When the (100) surface of CrIr2Rh in I-4m2 (5.6 Å film) is calculated with r2SCAN+rVV10, the DOS within ~0.2 eV of EF is 1.051 states/eV per atom, the spin polarisation in the vicinity of the Fermi level is 30.29 % and the largest atomic spin magnetic moment is 3.473 μ_B. We ran r2SCAN+SOC on the (10-10) surface plane of CaBi in #194 (4.2 Å film) (remark: doubtful) and found that its DOS within ~0.2 eV of EF is 0.317 states/eV per atom.